the reaction Ni(CH2CHCH2)(Cp)* → Ni(cyclo[CCHCHCHCH])(CH2CHCH2)* + H* on Al/Ni-terminated NiAl(110) precovered with 3.2 I per nm², 0.94 nm² cell
functional: harmonic transition-state theory on optB88-vdW//rev-vdW-DF2
remark: the same calculation in rev-vdW-DF2 missed its lab check on clean surfaces' barriers
log10(k1/s⁻¹), forward step, T = 200 °C: 3.0
log10(k1/s⁻¹), forward step, T = 300 °C: 4.6
log10(k1/s⁻¹), forward step, T = 400 °C: 5.7
log10 of the reactive uptake coefficient at 300 °C, excluding site blocking by the layer: -5.2

Te-site Au in free-standing 2H-MoTe2 single layer
functional: r2SCAN+rVV10
thermodynamically stable charge state with the Fermi level at mid-gap: 0.00 e

HfSiO4 in I41/amd, vacancy of Hf, charge -2, atom: O with 1 O at 1.49 Å, 1 Si at 1.71 Å and 1 Hf at 2.35 Å, 2.3 Å from the defect
functional: r2SCAN ΔSCF
remark: such values missed their lab check; less sure, as charge may have moved towards the hole
O 1s core-level shift relative to the perfect crystal: 1.77 eV
final-state term of the O 1s CLS (referenced to the defect-free bulk): -0.28 eV

reactant complex of the gas-phase reaction HfCpCl3 + cyclo[OSiH2OSiH2] → Hf(OSiH2OSiH2Cl)CpCl2, singlet; second reactant: a molecular model of a siloxane ring of two Si; surface modeled: silica
functional: PBE0-D3(BJ)//ωB97X-D3(BJ)
remark: not checked against measurements
ΔH_298 with respect to the isolated reactants: -70.0 kJ/mol

gas-phase dissociative electron attachment e⁻ + InCl2(OEt) → InCl2 + OEt⁻
functional: B2GP-PLYP-D3(BJ)//ωB97X-D3(BJ)
remark: not checked against measurements
thermochemical reaction threshold ΔE(0 K): 1.32 eV

thermal ALD of Mo on Mo(110) from Mo(PhEt)2, then CH3CH2I, then H2, doses: 10 Pa for 2 s then 100 Pa for 10 s then 100 Pa for 10 s, with 5 s purges, PhEt: ethylbenzene
functional: a mean-field microkinetic model on r2SCAN+rVV10//rev-vdW-DF2 (worse than guessing on published processes)
remark: this model missed its lab check; the model has no sink for the precursor's carbon, so any that stays limits growth; no growth of Mo, with solid MoC favoured; that may be false, as this functional puts deposition too far uphill
net growth per cycle of molybdenum at a deposition temperature of 100 °C: 0.00 atoms/nm²
net growth per cycle of molybdenum at a deposition temperature of 200 °C: 0.00 atoms/nm²
net growth per cycle of molybdenum at a deposition temperature of 300 °C: 0.00 atoms/nm²
net growth per cycle of molybdenum at a deposition temperature of 400 °C: 0.0085 atoms/nm²

InGaZnO4 (amorphous, quench rate = 3 K/ps), O atom (bonded to 1 In and 2 Zn; 3.83 Å from the defect) at interstitial H (charge -1; as a hydroxyl; nearest metals In at 2.5 Å, Zn at 2.6 Å, In at 2.6 Å, Ga at 2.8 Å and Zn at 2.8 Å)
functional: LAK on r2SCAN geometries
remark: such values missed their lab check; a learned potential made the glass; it may ionize in a larger cell; metals trap two of the electrons, and in HSE06 such forms are almost never as stable as charge +1
oxygen-17 quadrupolar coupling C_Q: 3.85 MHz

Ce-doped monoclinic ZrO2 (P21/c) with 6.25% of cation sites substituted, in-plane cell vectors of the polar phase's (001) plane scaled by 0% biaxial strain, own orientation of lowest energy, one special quasi-random Zr30Ce2O64 cell
functional: r2SCAN+rVV10
monoclinic β angle: 98.4 °
cell volume divided by the number of cation sites: 35.25 Å3
σ∥ (mean in-plane stress, tensile positive): -0.9 GPa